First-principles data

formula	symmetry	case	theory	calculated band gap Eg [eV]
Li2TaNbO6	Amm2	-0.5% biaxial strain in the (001) plane	DFT-HSE06	5.03
Hf2TaNbGe2	Immm, orthorhombic	-	DFT-HSE06	0.00